crystal, case, theory, remark, (0/-2) charge transition level above the VBM of orthorhombic Hf0.5Zr0.5O2 [eV], transition level below conduction band of orthorhombic Hf0.5Zr0.5O2 (0/-2) [eV], (0/-2) charge transition level above the VBM of amorphous SiO2 [eV], "trap depth below the conduction band of amorphous SiO2, 0/-2 transition [eV]"
an O vacancy near the interface of orthorhombic Hf0.5Zr0.5O2(100) on amorphous SiO2, "5.7 Å into the orthorhombic Hf0.5Zr0.5O2 from interface 2, at a site bonded to 2 Hf + 1 Zr", HSE06 hybrid DFT, one site in one model; this method missed its lab check, 5.00, 0.57, 5.37, 2.10